Calculated properties

We ran r²SCAN on Mn3NiIr12 [No. 123] (remark: metallic, and in good metals electrons carry most of the heat) and found that its bulk modulus divided by modulus of rigidity is 1.73, its speed of sound (longitudinal) is 5.22 km s⁻¹, its S-wave velocity VS is 2.98 km s⁻¹, its average sound velocity is 3.31 km s⁻¹, its Debye temperature is 411 K and its theoretical minimum κL is 1.1 W/(m·K).

We ran r²SCAN on Ru-99 Mossbauer data on La2RuAl3 [No. 194] and found that its Ru isomer shift relative to Ru metal is -0.30 mm/s, its ruthenium nuclear quadrupole coupling e²Qq is 0.22 mm/s, its electric field gradient Vzz at Ru is 2.84 ×10²¹ V/m² and its Ru quadrupolar asymmetry parameter ηQ is 0.00.